DFT results

| formula | symmetry | system | method | remark | result |
|---|---|---|---|---|---|
| monoclinic HfO₂ | P2₁/c | vacancy on the O sublattice neighboring N incorporated on the O sublattice (V_O–N_O), on O bonded to 3 Hf at 2.08 Å on average and O bonded to 3 Hf at 2.08 Å on average, magnetization 0 μB per cell at charge +3 and 1 μB per cell at charge +2, not the lowest-energy form at charge +2 | DD-r2SCAN | one charge is never the lowest (negative U); such values missed their lab check | vertical emission energy if radiative (electron capture at charge +3) 1.18 eV; vertical photoionization energy (electron release from charge +2) 3.71 eV |
| β-Ga₂O₃ | - | K incorporated on the Ga sublattice (K_Ga), Ga site in a shell of 4 O, mean radius 1.84 Å, charge states +2 and +1 with net moments of 4 μB and 3 μB respectively, the +1 state being metastable | DD-r2SCAN | the same atoms are lower as another defect; the spin is unsure; such values missed their lab check | vertical emission energy if radiative (electron capture at charge +2) 3.10 eV |
| GaN | - | S incorporated on the N sublattice neighboring F incorporated on the N sublattice (S_N–F_N), net magnetization 1 μB (q = +2), 0 μB (q = +1) | DD-r2SCAN | one charge is never the lowest (negative U); the pair isn't bound at some charges; such values missed their lab check | vertical emission energy if radiative (electron capture at charge +2) 0.74 eV; vertical photoionization energy (electron release from charge +1) 2.93 eV; vertical emission energy if radiative (hole capture at charge +1) 0.76 eV; vertical photoionization energy (hole release from charge +2) 2.95 eV |
| HfZrO₄ | Pc | oxygen divacancy (V_O–V_O), O sites coordinated by 2 Hf + 2 Zr (mean bond 2.19 Å) and by 2 Hf + 2 Zr (mean bond 2.19 Å), magnetic moment 0 μB for q = 0 and 1 μB for q = -1, q = 0 in its metastable geometry | HSE06 hybrid DFT | one charge is never the lowest (negative U); the host also self-traps holes; such energies were too low in their lab check | vertical emission energy if radiative (hole capture at charge -1) 4.25 eV |
| 4H-SiC | - | vacancy on the C sublattice neighboring O incorporated on the C sublattice (V_C–O_C), hk configuration on C sites, total magnetic moment 1 μ_B for q = +3 and 0 μ_B for q = +2 | r2SCAN meta-GGA | one charge is never the lowest (negative U); the pair isn't bound at some charges; one charge would lose its carrier to a band; such energies were too low in their lab check | vertical emission energy if radiative (electron capture at charge +3) 2.12 eV; vertical photoionization energy (hole release from charge +3) 0.49 eV |